First-principles data

Q: What does PET-OMAD-S (machine-learned potential) give for ordered Hg₀.₂Zn₀.₈Te₀.₈S₀.₂ (space group I-4)?
A: The ΔE_f is -0.40 eV/atom.

Q: What does HSE06 give for Ni₃WTi₄ (space group P4/mmm)?
A: The ΔE_f is -0.20 eV/atom.